First-principles data

With RPBE on rescaled r2SCAN geometries, we obtain for a free-standing (11-20) slab, 0.68 nm thick, of hexagonal ruthenium (Ru) [P6₃/mmc] (5 atomic layers thick, top surface covered by an ordered hydrogen overlayer at 5 atoms nm⁻²) (remark: functionals differ widely on its moments) a DOS at EF per conductor atom of 1.32 states/(eV atom). With ωB97M-V/SMD//B3LYP-D4, we obtain for the aqueous cleavage of the Si-O bond of Si(OH)F2-OH by two HF (associative mechanism, 3 additional explicit waters, preformed etchant complex at 1 mol/L) (remark: this method missed its lab check; in ωB97M-V/SMD it lies below a neighboring minimum, so is no barrier from that side) a Gibbs free energy of the second transition state (H transfer) relative to the separated reactants at 25 °C of 7.4 kJ/mol. Calculations on V_O with NH added, near the amorphous HfO₂/amorphous In₂O₃ interface (in the amorphous HfO₂, 0.0 Å away from interface 1) with TASK (remark: one site in one model; the glass itself may hold the carrier; the passivant doesn't stay bonded at the defect; the defect moves or rebonds away from this site; includes a wider rearrangement of the stack; its depth differs with its charge; the same calculation in HSE06 missed its lab check) yield an ε(+5/+3) − E_VBM, a-In₂O₃ of 0.77 eV. With rev-vdW-DF2, we obtain for an ordered monolayer of the alcohol C10H5F17O (R-OH → RO* + H*, R = 1H,1H,2H,2H-perfluorodecyl, H* on a surface anion) on bare rutile SnO2(110) (3.11 molecules per nm², 2 per cell) (remark: this kind of calculation missed its lab check; sensitive to the slab's thickness; such tilts were far too large) an average inclination of the tails to the substrate normal of 42 °.